Simulation summary

compound	functional	E − E_initial [eV]
ZrO2: monoclinic ZrO2 with 2 Al and 1 Cl added, and 2 Zr removed, in charge state −1, structure c9b174	PBEsol	-0.99